Within r²SCAN on HSE06 geometries, a vacancy of Mg next to a vacancy of Mg in MgO (space group Fm-3m) (charge -2, spin 1, about D2h symmetry, nucleus: Mg with 6 O at 2.01 to 2.16 Å, 2.04 Å from the atom with the most spin, mean of 4 alike) (remark: the isotropic part lacks core polarization) is found to have an A_iso(²⁵Mg) of 1.45 MHz and an anisotropic ²⁵Mg hyperfine coupling constant b (A∥ = a + 2b) of -0.32 MHz.

The point defect Mg_Si in Si-I (charge +1, spin 3/2, about Td symmetry, nucleus: Mg with 4 Si at 2.59 to 2.62 Å, part of the defect and with the most spin) was studied in r²SCAN on HSE06 geometries (remark: a mean over unlike nuclei or directions; the isotropic part lacks core polarization), where its A_iso(²⁵Mg) equals 0.16 MHz and its anisotropic ²⁵Mg hyperfine coupling constant b (A∥ = a + 2b) equals 0.00 MHz.

Within r²SCAN on HSE06 geometries, Mg on Si's site next to a vacancy of O in alpha-quartz SiO2 (space group P3221) (charge +1, spin 1/2, about C1 symmetry, nucleus: Mg with 3 O at 1.80 to 1.96 Å, part of the defect, 1.96 Å from the atom with the most spin) (remark: HSE06, which gave the structure, may spread the hole too far; the isotropic part lacks core polarization) is found to have an A_iso(²⁵Mg) of 3.92 MHz and an anisotropic ²⁵Mg hyperfine coupling constant b (A∥ = a + 2b) of -0.20 MHz.

Within PBEsol on HSE06 geometries, the (Mg_Al–H_i) defect complex in sapphire (Al2O3) (charge +2, spin 1, about C1 symmetry, nucleus: Mg with 6 O at 1.89 to 2.18 Å, part of the defect, 3.32 Å from the atom with the most spin) (remark: the isotropic part lacks core polarization) is found to have an A_iso(²⁵Mg) of -0.10 MHz and an anisotropic ²⁵Mg hyperfine coupling constant b (A∥ = a + 2b) of -0.07 MHz.